Simulation summary

Calculations on AuCu2Zn (space group Pmm2) with DFT-r2SCAN yield an a-axis lattice constant of 2.767 Å, a cell parameter along the b axis of 3.554 Å and a lattice parameter c of 5.518 Å. Calculations on a cadmium dopant on a zinc site (Cd_Zn) in ZnGa2S4 (space group P-42m) (1 of 4 replaced) with DFT-r2SCAN yield an a-axis lattice constant of 5.202 Å, a lattice parameter c of 5.478 Å, an average distance from the dopant site to its 4 nearest neighbors of 2.506 Å and a ΔV_atom/V_atom of 2.244 %. With DFT-PBEsol, we obtain for Sb substituting for Sn (next to 1 Ge and 3 Si) in SnGe3Si3 (space group R3m) (25% Sb) an a-axis lattice constant of 3.970 Å, a lattice parameter c of 72.25 Å, an average distance from the dopant site to its 4 nearest neighbors of 2.886 Å and a ΔV_atom/V_atom of 1.935 %. Calculations on V2MoGe6 (space group C222) with DFT-r2SCAN yield an a-axis lattice constant of 4.805 Å, a cell parameter along the b axis of 8.323 Å and a lattice parameter c of 6.593 Å. Calculations on Ge4SSe3 (space group Pm) with r2SCAN+rVV10 yield an a-axis lattice constant of 9.015 Å, a cell parameter along the b axis of 3.756 Å and a lattice parameter c of 11.76 Å. Calculations on Cs4SSe (space group R-3m) with DFT-r2SCAN yield an a-axis lattice constant of 5.874 Å, a lattice parameter c of 28.80 Å, a crystallographic density D_x of 3.720 g/cm^3, an average nearest-neighbor distance of 3.561 Å and a mean nearest-neighbour (NN) distance of selenium for a coordination number of 8 of 3.632 Å. Calculations on W5Si3 (space group C2/c) with DFT-r2SCAN (remark: doubtful: a label or description may not fit the structure that was computed) yield an a-axis lattice constant of 10.81 Å. With DFT-PBEsol, we obtain for an iron dopant on a copper site (Fe_Cu) in quadruple perovskite CeMn4Cu3O12 (1 of 6 replaced) an a-axis lattice constant of 7.219 Å, an average distance from the dopant site to its 4 nearest neighbors of 1.890 Å and a ΔV_atom/V_atom of 0.371 %.